[LAK on r2SCAN geometries] amorphous InGaZnO4 of low density (5.24 g/cm³), In atom (bonded to 5 O; 3.75 Å from the defect) at an O vacancy (charge 0; the missing O was bonded to 1 Ga and 3 Zn; nearest metals Ga at 1.6 Å, Zn at 1.7 Å, Zn at 2.5 Å, Zn at 2.6 Å and Zn at 3.7 Å) (remark: such values missed their lab check, which had only other elements; a learned potential made the glass): quadrupole coupling C_Q of ¹¹⁵In = 187 MHz